Simulation summary

[r²SCAN+rVV10] film of cubic CdS(100) on tetragonal SnO(001): work of separation = 0.27 J/m², shortest distance across = 3.19 Å, interface dipole = 0.76 eV
[r²SCAN+rVV10] Cmc21 Si2N2O(110) on I4/mmm WSi2(001) (remark: an idealized interface; this method failed its lab check): inverse interface capacitance with relaxed ions = -0.3 m²/F, added equivalent oxide thickness with relaxed ions = -0.1 Å
[r²SCAN with HSE06 band edges] AlN(101̄0) with an Ag₃Sb overlayer (remark: this method failed its lab check): electron barrier = 2.92 eV, hole barrier = 2.68 eV
[r2SCAN] SiGe(001) with a Ti₂AlN overlayer: interface energy = -0.38 J/m²
[r²SCAN+rVV10 with HSE06 band edges] 1L WSSe (S side down) supported on Ir(100) (remark: this method failed a lab check: a barrier's change between two contacts, against spectra): electron barrier = 0.803 eV, hole barrier = 1.127 eV
[r2SCAN] TiSi2 on CdS(0001): interface energy = 0.72 J/m²
[r²SCAN+rVV10 with HSE06 band edges] cubic VFeSb(100) covered by tetragonal PrOCl(001) (remark: 4f levels left out): valence offset (film less substrate) = -3.54 eV, conduction offset (film less substrate) = 0.91 eV
[HSE06 + spin-orbit coupling] GaAs₀.₅P₀.₀₆₂₅Sb₀.₄₃₇₅/Hg₀.₄₃₇₅Cd₀.₃₁₂₅Mg₀.₂₅S, coherently strained to (110)-oriented GaP₀.₄₃₇₅Sb₀.₅₆₂₅ (remark: this method failed a lab check: barrier for electrons): electron barrier from the first layer into the second = -0.597 eV
[HSE06 + spin-orbit coupling] MgS0.625Te0.375/In0.25Ga0.75As0.1875Sb0.8125 on InAs(110) (remark: this method failed a lab check: barrier for electrons): electron barrier from the first layer into the second = -0.569 eV
[r²SCAN+rVV10] film of tetragonal CaO₂(001) on cubic Cu₃VS₄(100): shortest distance across = 1.85 Å
[r²SCAN+rVV10 with HSE06 band edges] orthorhombic ZrPtGe(100)/tetragonal BaTiO₃(100) (remark: this method failed a lab check: a barrier's change between two metals on one substrate): electron barrier = 0.18 eV, hole barrier = 3.10 eV
[r²SCAN+rVV10] 1L TiS₃ supported on PtTe₂: unrelaxed work of separation = 0.317 J/m², spacing = 3.394 Å, work function of the contact = 4.384 eV, change of vacuum level on adding the sheet = 0.634 eV